Formula & Case & Functional & Remark & Result \\
\hline
amorphous SiO2 with a methylated surface, used as a model of SiOCH, having 2.8 Si-CH3 and 1.4 OH per square nanometer & reaction Ru(acac)2(CO)2 → Ru(acac)2(CO)* + CO (Ru(acac)2(CO)2 = bis(acetylacetonato)dicarbonylruthenium) at a full inhibitor layer of (dimethylamino)trimethylsilane (bound by SiMe3(NMe2) + H* → SiC3H9* + C2H7N; 0.7 per nm²), 1.45 nm² supercell & ωB97M-V//r2SCAN+rVV10 & not checked against measurements; one patch of a glass that a learned potential made; the slab may have a lower form & transition-state energy (relative to the separated reactants) 0.69 eV; activation barrier (from the adsorbed state) 1.74 eV; shift of the transition-state energy by the inhibitor (inhibited less uninhibited surface, each at its best site) 0.42 eV; reaction energy (from the separated reactants to the adsorbed products) 0.45 eV; reaction energy (from the separated reactants to the separated products) 0.70 eV \\
clean ruthenium (0001) surface & reaction HfCp(NMe2)3 → Hf(C5H5)(NMe2)2* + NMe2* (HfCp(NMe2)3 = (cyclopentadienyl)tris(dimethylamido)hafnium) at a full inhibitor layer of butanal (bound by butanal → C4H7O* + ½ H2; 3.8 per nm²), 1.57 nm² supercell & r2SCAN+rVV10 & not checked against measurements; an unconfirmed saddle & transition-state energy (relative to the separated reactants) 1.62 eV; activation barrier (from the adsorbed state) 2.39 eV; shift of the transition-state energy by the inhibitor (inhibited less uninhibited surface, each at its best site) 4.11 eV \\